{"compound": "ScAgGa", "space_group": "C2/m, monoclinic", "method": "r²SCAN", "interband ε2 (0.5 eV)": 47, "interband ε2 (0.75 eV)": 51, "interband ε2 (1 eV)": 34, "interband ε2 (1.25 eV)": 22, "interband ε2 (1.5 eV)": 17, "interband ε2 (2 eV)": 12}
{"compound": "Sr₂Au₆Si", "space_group": "Fm3̄m, cubic", "method": "r²SCAN", "interband ε2 (3 eV)": 6.1, "interband ε2 (5 eV)": 4.1}
{"compound": "Ca₂Ag₃Ga", "space_group": "Cm, monoclinic", "method": "r²SCAN", "interband ε2 (3 eV)": 5.3, "interband ε2 (5 eV)": 4.2}
{"compound": "Ba₃In₂GeSi", "space_group": "Imm2, orthorhombic", "method": "r²SCAN", "interband ε2 (0.5 eV)": 7.8, "interband ε2 (0.75 eV)": 8.6, "interband ε2 (1 eV)": 11, "interband ε2 (1.25 eV)": 13, "interband ε2 (1.5 eV)": 12, "interband ε2 (2 eV)": 14}
{"compound": "Mg₃RhIn₄", "space_group": "I4/mmm, tetragonal", "method": "r²SCAN", "interband ε2 (3 eV)": 16, "interband ε2 (5 eV)": 4.1}
{"compound": "Sc₄AgAl₃", "space_group": "P4/mmm, tetragonal", "method": "r²SCAN", "interband ε2 (0.5 eV)": 39, "interband ε2 (0.75 eV)": 34, "interband ε2 (1 eV)": 33, "interband ε2 (1.25 eV)": 24, "interband ε2 (1.5 eV)": 29, "interband ε2 (2 eV)": 22}
{"compound": "La₂CuZn₄Si₃", "space_group": "P4̄m2, tetragonal", "method": "r²SCAN", "interband ε2 (0.5 eV)": 39, "interband ε2 (0.75 eV)": 27, "interband ε2 (1 eV)": 35, "interband ε2 (1.25 eV)": 29, "interband ε2 (1.5 eV)": 25, "interband ε2 (2 eV)": 24}
{"compound": "Ti₃Al₄C₆", "space_group": "R3̄m, rhombohedral", "method": "r²SCAN", "interband ε2 (3 eV)": 9.4, "interband ε2 (5 eV)": 8.7}